In5As3Te2 (P3m1); r2SCAN+rVV10; shear modulus of elasticity: 18 GPa; tensile modulus: 48 GPa
Li7GaNb8O16 (P-3m1); HSE06 with spin-orbit coupling; HSE06 band gap reduction due to spin-orbit coupling: 0.06 eV
LiCu3AlSbO6 (C2/c), (010) surface; r2SCAN; surface energy σ: 1.03 J m-2
CdAl2GeAs4 (I-4), hydrogen at an interstitial site; the study of a defect (r2SCAN+rVV10, against HSE06's band edges); E_f(defect) at E_F = (E_V + E_C)/2 for the most favorable chemical potentials: 1.53 eV
Tm3YS6 (R3); r2SCAN (remark: 4f moments left out); magnetization M: 0.00 Bohr magnetons per atom
VC (P4/mmm); r2SCAN; magnetization M: 0.00 Bohr magnetons per atom
GeAs2O7 (C2); r2SCAN+rVV10; shear modulus of elasticity: 61 GPa; tensile modulus: 155 GPa
Bi7CuNi3AsO24 (Cmme); r2SCAN+U (remark: the magnetic order is undecided); maximum on-site magnetic moment: 1.69 μB; J_s: 0.04 T; magnitude of the spin polarization at the Fermi level: 56 %; ferromagnetic stabilization energy relative to the lowest competing magnetic order: -7 meV per magnetic atom
Ir3Ge7 (Im-3m), (321) surface; r2SCAN; surface energy σ: 1.04 J m-2
Rb4Sr2ZrNbO7N (Pc); an estimate of Ce³⁺'s light (r2SCAN+U ΔSCF and a learned potential's force constants); estimated ΔE_Stokes(Ce³⁺): 0.42 eV; est. emission FWHM per band (Ce³⁺ doublet, 300 K): 267 meV
NaAgSc2O4 (P2/m), (10-1) surface; r2SCAN+rVV10 (remark: from the mean of two faces 0.7 eV apart); electron affinity χ from a semilocal functional: 1.83 eV; ionization potential (semilocal DFT): 4.44 eV
Ti4WC4N (C2/m); r2SCAN; magnetization M: 0.00 Bohr magnetons per atom
YRhO3 (Cmcm); HSE06; calculated minimum direct band gap: 3.11 eV; calculated SOC-corrected band gap: 3.03 eV
Tc3Ge5 (P-4n2); r2SCAN; density ρ: 8.93 g/cm3; energy relative to the most stable decomposition products: 13 meV per atom; cohesive energy (E_coh): 4.97 eV per atom; total DOS at the Fermi energy: 0.42 per eV per atom
InBrCl2 (Fddd), (111) surface; HSE06, as a correction to r2SCAN+rVV10; HSE06 ionization potential: 8.72 eV; EA (HSE06, most stable surface): 4.57 eV
GdAg8Hg16Ga7S32 (P-42m); HSEsol (remark: the magnetic order is undecided); maximum on-site magnetic moment: 6.97 μB; J_s: 0.05 T